First-principles data

We ran GGA-PBEsol on silicon-site aluminum (Al_Si) (site 3 of 3) in ordered Ge₂.₅Si₁.₅C₃ (space group Cm) (1 in 9) and found that its energy of substitution is 0.25 eV.
We ran MACE-MPA-0 (machine-learned potential) on barium-site magnesium (Mg_Ba) (20-fold site) in beta-K2SO4-type Ba₂O₄Si (1 in 8) and found that its energy of substitution is 1.97 eV.
When Li substituting for Cu (site 2 of 2) in Cu3AsSe4 (space group I-42m) (1 in 12) is calculated with HSE06 hybrid DFT, the energy of substitution is -1.46 eV.
We ran DFT-LDA on tin-site lead (Pb_Sn) in Rh₃SnSr₂ (space group R-3m) (1 in 4) and found that its energy of substitution is 0.92 eV.